We ran HSE06 on r2SCAN geometries on an O atom (neighbours Ga at 1.88 Å (which has 5 O), Zn at 1.92 Å (4 O), Zn at 1.95 Å (4 O); 3.46 Å from the defect) at an O vacancy (charge +1; the missing O was bonded to 1 Ga and 2 Zn; nearest metals Zn at 1.8 Å, Zn at 2.6 Å, Ga at 3.5 Å, Zn at 3.6 Å and Zn at 3.6 Å) in amorphous InGaZnO4 (remark: not checked against measurements; a learned potential made the glass; it may ionize in a larger cell; this form is never the stable one in HSE06) and found that its isotropic ¹⁷O hyperfine coupling is -74.0 MHz, its principal ¹⁷O hyperfine value (smallest in size) is -61.0 MHz, its principal ¹⁷O hyperfine value (middle in size) is -61.0 MHz and its principal ¹⁷O hyperfine value (largest in size) is -100 MHz. We ran HSE06 on r2SCAN geometries on an O atom (neighbours Ga at 1.86 Å (which has 3 O), Ga at 1.93 Å (5 O), Ga at 1.95 Å (6 O); 2.8 Å from the defect) at an O vacancy holding one H (charge 0; as H on metal; the missing O was bonded to 3 Ga; nearest metals Ga at 1.7 Å, Ga at 1.8 Å, Ga at 1.9 Å, Ga at 3.3 Å and Ga at 3.3 Å) in amorphous Ga2O3 (remark: not checked against measurements; a learned potential made the glass; this form is never the stable one in HSE06) and found that its isotropic ¹⁷O hyperfine coupling is -69.0 MHz, its principal ¹⁷O hyperfine value (smallest in size) is -54.0 MHz, its principal ¹⁷O hyperfine value (middle in size) is -55.0 MHz and its principal ¹⁷O hyperfine value (largest in size) is -97.0 MHz. We ran HSE06 on r2SCAN geometries on an O atom (neighbours Ga at 1.80 Å (which has 4 O), Ga at 1.84 Å (3 O), In at 2.21 Å (6 O); 2.9 Å from the defect) at an O vacancy (charge +1; the missing O was bonded to 1 In, 1 Ga and 2 Zn; nearest metals Ga at 1.9 Å, Zn at 2.2 Å, Zn at 2.2 Å, In at 2.9 Å and Ga at 3.2 Å) in a-In–Ga–Zn–O with cation ratio In:Ga:Zn = 4:2:3 (remark: not checked against measurements; a learned potential made the glass; this form is never the stable one in HSE06) and found that its isotropic ¹⁷O hyperfine coupling is -30.5 MHz, its principal ¹⁷O hyperfine value (smallest in size) is -21.9 MHz, its principal ¹⁷O hyperfine value (middle in size) is -22.6 MHz and its principal ¹⁷O hyperfine value (largest in size) is -47.0 MHz. When an O atom (neighbours Ga at 1.85 Å (which has 4 O), Ga at 1.86 Å (3 O), In at 2.15 Å (5 O); 3.1 Å from the defect) at an O vacancy holding one H (charge 0; as H on metal; the missing O was bonded to 3 Ga; nearest metals Ga at 1.7 Å, Ga at 2.0 Å, Ga at 2.1 Å, Ga at 3.4 Å and Ga at 3.6 Å) in a-In–Ga–Zn–O with cation ratio In:Ga:Zn = 1:3:2 is calculated with LAK on r2SCAN geometries (remark: not checked against measurements; a learned potential made the glass; this form is never the stable one in HSE06), the isotropic ¹⁷O hyperfine coupling is -68.0 MHz, the principal ¹⁷O hyperfine value (smallest in size) is -47.0 MHz, the principal ¹⁷O hyperfine value (middle in size) is -47.0 MHz and the principal ¹⁷O hyperfine value (largest in size) is -110 MHz. We ran LAK on r2SCAN geometries on an O atom (neighbours Zn at 2.00 Å (which has 4 O), In at 2.11 Å (5 O), In at 2.17 Å (5 O), In at 2.26 Å (4 O); 2.55 Å from the defect) at an O vacancy holding one H (charge 0; as H on metal; the missing O was bonded to 2 In and 2 Zn; nearest metals In at 1.8 Å, In at 2.0 Å, In at 2.5 Å, Zn at 2.5 Å and Zn at 2.8 Å) in a-In–Ga–Zn–O with cation ratio In:Ga:Zn = 5:1:6 (remark: not checked against measurements; a learned potential made the glass; it may ionize in a larger cell; this form is never the stable one in HSE06) and found that its isotropic ¹⁷O hyperfine coupling is -42.3 MHz, its principal ¹⁷O hyperfine value (smallest in size) is -34.0 MHz, its principal ¹⁷O hyperfine value (middle in size) is -34.1 MHz and its principal ¹⁷O hyperfine value (largest in size) is -58.8 MHz. We ran r²SCAN on an O atom (neighbours Ga at 1.86 Å (which has 4 O), Ga at 1.91 Å (3 O), Ga at 1.92 Å (4 O); 3.04 Å from the defect) at an O vacancy (charge +1; the missing O was bonded to 1 Ga and 3 Zn; nearest metals Ga at 1.8 Å, Zn at 2.1 Å, Zn at 2.7 Å, Ga at 2.8 Å and Zn at 3.1 Å) in amorphous Ga-Zn oxide (Ga:Zn = 1:1) (remark: not checked against measurements; a learned potential made the glass; this form is never the stable one in HSE06) and found that its isotropic ¹⁷O hyperfine coupling is -68.9 MHz, its principal ¹⁷O hyperfine value (smallest in size) is -60.8 MHz, its principal ¹⁷O hyperfine value (middle in size) is -61.1 MHz and its principal ¹⁷O hyperfine value (largest in size) is -84.7 MHz. When an O atom (neighbours Zn at 1.98 Å (which has 4 O), Zn at 2.04 Å (3 O), Zn at 2.06 Å (4 O), Zn at 2.09 Å (4 O); 3.1 Å from the defect) at an O vacancy holding one H (charge 0; as H on metal; the missing O was bonded to 2 Ga and 1 Zn; nearest metals Ga at 1.9 Å, Ga at 2.0 Å, Ga at 2.5 Å, Zn at 2.5 Å and Zn at 3.1 Å) in amorphous Ga-Zn mixed oxide with a molar Ga-to-Zn ratio of 1:5 is calculated with r²SCAN (remark: not checked against measurements; a learned potential made the glass; this form is never the stable one in HSE06), the isotropic ¹⁷O hyperfine coupling is -94.0 MHz, the principal ¹⁷O hyperfine value (smallest in size) is -68.0 MHz, the principal ¹⁷O hyperfine value (middle in size) is -68.0 MHz and the principal ¹⁷O hyperfine value (largest in size) is -145 MHz. We ran LAK on r2SCAN geometries on an O atom (neighbours Ga at 1.84 Å (which has 4 O), Zn at 1.93 Å (3 O), Zn at 2.14 Å (4 O); 2.18 Å from the defect) at an O vacancy holding one H (charge 0; as H on metal; the missing O was bonded to 1 Ga and 2 Zn; nearest metals Ga at 1.8 Å, Zn at 1.9 Å, Zn at 2.1 Å, Zn at 3.0 Å and Ga at 3.4 Å) in amorphous Ga-Zn mixed oxide with a molar Ga-to-Zn ratio of 1:2 (remark: not checked against measurements; a learned potential made the glass; this form is never the stable one in HSE06) and found that its isotropic ¹⁷O hyperfine coupling is -36.4 MHz, its principal ¹⁷O hyperfine value (smallest in size) is -26.4 MHz, its principal ¹⁷O hyperfine value (middle in size) is -26.7 MHz and its principal ¹⁷O hyperfine value (largest in size) is -56.2 MHz. When an O atom (neighbours Ga at 1.85 Å (which has 3 O), Zn at 2.00 Å (4 O), In at 2.26 Å (6 O); 2.75 Å from the defect) at an O vacancy (charge +1; the missing O was bonded to 1 In, 1 Ga and 2 Zn; nearest metals Ga at 1.7 Å, Zn at 2.2 Å, In at 2.4 Å, Zn at 2.9 Å and Ga at 3.2 Å) in a-In–Ga–Zn–O with cation ratio In:Ga:Zn = 1:1:2 is calculated with r²SCAN (remark: not checked against measurements; a learned potential made the glass; this form is never the stable one in HSE06), the isotropic ¹⁷O hyperfine coupling is -42.0 MHz, the principal ¹⁷O hyperfine value (smallest in size) is -30.8 MHz, the principal ¹⁷O hyperfine value (middle in size) is -30.9 MHz and the principal ¹⁷O hyperfine value (largest in size) is -64.3 MHz. We ran r²SCAN on an O atom (neighbours Ga at 1.85 Å (which has 4 O), Zn at 1.90 Å (4 O), Zn at 2.00 Å (4 O); 2.37 Å from the defect) at interstitial H (charge 0; as H on metal; nearest metals Zn at 1.9 Å, In at 2.0 Å, Ga at 2.6 Å, In at 2.9 Å and Zn at 3.0 Å) in a-In–Ga–Zn–O with cation ratio In:Ga:Zn = 3:1:2 (remark: a learned potential made the glass; the structure isn't a minimum in HSE06; this form is never the stable one in HSE06) and found that its isotropic ¹⁷O hyperfine coupling is -20.5 MHz, its principal ¹⁷O hyperfine value (smallest in size) is -1.7 MHz, its principal ¹⁷O hyperfine value (middle in size) is -1.8 MHz and its principal ¹⁷O hyperfine value (largest in size) is -57.9 MHz. We ran r²SCAN on an O atom (neighbours Ga at 1.87 Å (which has 4 O), Ga at 1.88 Å (4 O), In at 2.12 Å (4 O); 2.82 Å from the defect) at an O vacancy (charge +1; the missing O was bonded to 1 In, 1 Ga and 1 Zn; nearest metals Ga at 1.7 Å, In at 1.9 Å, Zn at 2.0 Å, Ga at 3.2 Å and Zn at 3.5 Å) in amorphous In-Ga-Zn oxide (In:Ga:Zn = 2:1:1) (remark: not checked against measurements; a learned potential made the glass; this form is never the stable one in HSE06) and found that its isotropic ¹⁷O hyperfine coupling is -49.7 MHz, its principal ¹⁷O hyperfine value (smallest in size) is -40.6 MHz, its principal ¹⁷O hyperfine value (middle in size) is -40.7 MHz and its principal ¹⁷O hyperfine value (largest in size) is -67.8 MHz. When an O atom (neighbours Zn at 1.87 Å (which has 4 O), In at 2.08 Å (6 O), In at 2.20 Å (6 O); 2.63 Å from the defect) at an O vacancy (charge +1; the missing O was bonded to 1 In and 3 Zn; nearest metals In at 1.8 Å, Zn at 1.9 Å, Zn at 2.2 Å, Zn at 2.6 Å and Zn at 3.3 Å) in amorphous In-Zn mixed oxide with a molar In-to-Zn ratio of 1:1 is calculated with HSE06 on r2SCAN geometries (remark: not checked against measurements; a learned potential made the glass; it may ionize in a larger cell; this form is never the stable one in HSE06), the isotropic ¹⁷O hyperfine coupling is -49.2 MHz, the principal ¹⁷O hyperfine value (smallest in size) is -38.6 MHz, the principal ¹⁷O hyperfine value (middle in size) is -38.7 MHz and the principal ¹⁷O hyperfine value (largest in size) is -70.3 MHz. When an O atom (neighbours Ga at 1.87 Å (which has 3 O), Ga at 1.88 Å (4 O), In at 2.21 Å (6 O); 2.9 Å from the defect) at an O vacancy (charge +1; the missing O was bonded to 3 In and 1 Ga; nearest metals Ga at 1.8 Å, In at 2.3 Å, In at 2.6 Å, In at 2.7 Å and Ga at 3.6 Å) in amorphous In-Ga mixed oxide with a molar In-to-Ga ratio of 1:1 is calculated with HSE06 on r2SCAN geometries (remark: not checked against measurements; a learned potential made the glass; this form is never the stable one in HSE06), the isotropic ¹⁷O hyperfine coupling is -61.1 MHz, the principal ¹⁷O hyperfine value (smallest in size) is -50.0 MHz, the principal ¹⁷O hyperfine value (middle in size) is -50.2 MHz and the principal ¹⁷O hyperfine value (largest in size) is -83.0 MHz. When an O atom (neighbours In at 2.14 Å (which has 4 O), In at 2.16 Å (5 O), In at 2.24 Å (5 O), In at 2.43 Å (6 O); 3.0 Å from the defect) at an O vacancy (charge +1; the missing O was bonded to 3 In; nearest metals In at 1.8 Å, In at 2.3 Å, In at 3.4 Å, In at 3.6 Å and In at 3.7 Å) in amorphous In-Zn mixed oxide with a molar In-to-Zn ratio of 2:1 is calculated with LAK on r2SCAN geometries (remark: not checked against measurements; a learned potential made the glass; it may ionize in a larger cell; this form is never the stable one in HSE06), the isotropic ¹⁷O hyperfine coupling is -62.2 MHz, the principal ¹⁷O hyperfine value (smallest in size) is -50.8 MHz, the principal ¹⁷O hyperfine value (middle in size) is -51.1 MHz and the principal ¹⁷O hyperfine value (largest in size) is -84.8 MHz. We ran HSE06 on r2SCAN geometries on an O atom (neighbours Ga at 1.86 Å (which has 4 O), In at 2.13 Å (6 O), In at 2.18 Å (5 O); 3.17 Å from the defect) at an O vacancy (charge +1; the missing O was bonded to 1 In, 2 Ga and 1 Zn; nearest metals Ga at 1.8 Å, Ga at 2.3 Å, In at 2.3 Å, Zn at 2.8 Å and Ga at 3.4 Å) in a-In–Ga–Zn–O with cation ratio In:Ga:Zn = 2:3:1 (remark: not checked against measurements; a learned potential made the glass; this form is never the stable one in HSE06) and found that its isotropic ¹⁷O hyperfine coupling is -24.8 MHz, its principal ¹⁷O hyperfine value (smallest in size) is -14.9 MHz, its principal ¹⁷O hyperfine value (middle in size) is -15.1 MHz and its principal ¹⁷O hyperfine value (largest in size) is -44.3 MHz. When an O atom (neighbours Ga at 1.89 Å (which has 4 O), Ga at 1.91 Å (4 O), Ga at 1.96 Å (4 O); 1.65 Å from the defect) at an O vacancy (charge +1; the missing O was bonded to 3 Ga; nearest metals Ga at 1.6 Å, Ga at 1.8 Å, Ga at 1.9 Å, Ga at 3.3 Å and Zn at 3.5 Å) in amorphous Ga-Zn mixed oxide with a molar Ga-to-Zn ratio of 2:1 is calculated with LAK on r2SCAN geometries (remark: not checked against measurements; a learned potential made the glass; it may ionize in a larger cell; this form is never the stable one in HSE06), the isotropic ¹⁷O hyperfine coupling is -145 MHz, the principal ¹⁷O hyperfine value (smallest in size) is -136 MHz, the principal ¹⁷O hyperfine value (middle in size) is -137 MHz and the principal ¹⁷O hyperfine value (largest in size) is -163 MHz. We ran r²SCAN on an O atom (neighbours Ga at 1.88 Å (which has 4 O), Ga at 2.05 Å (5 O), In at 2.16 Å (4 O), Ga at 2.33 Å (6 O); 3.24 Å from the defect) at an O vacancy (charge +1; the missing O was bonded to 1 In, 1 Ga and 1 Zn; nearest metals In at 2.0 Å, Ga at 2.1 Å, Zn at 2.2 Å, Ga at 3.3 Å and Ga at 3.7 Å) in amorphous In-Ga-Zn oxide (In:Ga:Zn = 1:4:1) (remark: not checked against measurements; a learned potential made the glass; this form is never the stable one in HSE06) and found that its isotropic ¹⁷O hyperfine coupling is -73.0 MHz, its principal ¹⁷O hyperfine value (smallest in size) is -61.0 MHz, its principal ¹⁷O hyperfine value (middle in size) is -61.0 MHz and its principal ¹⁷O hyperfine value (largest in size) is -97.0 MHz.